Formula; Space group; Case; Functional; Result
Gd2WO6; P2/c; at 300 kelvin; r²SCAN; "phonon thermal conductivity 4.2 W/(m·K); isotope-pure lattice thermal conductivity (LTC) 4.2 W/(m·K); κL at 100 nm grain size 2.9 W/(m·K); lattice thermal diffusivity 1.7 mm²/s; ρc_v 2.49 MJ/(m³ K); heat-capacity-weighted phonon–phonon linewidth in per cent of frequency 2.1"
Ni3VO4(AsO4); C2/m; at 600 K; r2SCAN+U; "a-axis lattice thermal conductivity 5.4 W/(m·K); κ_lat (b axis) 6.2 W/(m·K); phonon thermal conductivity parallel to c 6.8 W/(m·K)"